{"compound": "nitrogen-doped polar orthorhombic Hf0.5Zr0.5O2 (space group Pca2_1), N on 3.12% of anion sites, compensating V_O on 1.56% of O sites", "system": "(001) epitaxial film, biaxial strain of -2%, alloy modelled by one Hf16Zr16O61N2 SQS, spatially uniform switching by oxygen transit through the metal planes, via Pbcm", "method": "DFT-PBEsol", "remark": "not checked against measurements", "switching barrier [meV per formula unit]": 139.9, "energy of the reversed state relative to the start, with the dopants left in place [meV per formula unit]": 17.4, "spontaneous polarization (half the charge switched along c) [μC/cm²]": 66.2}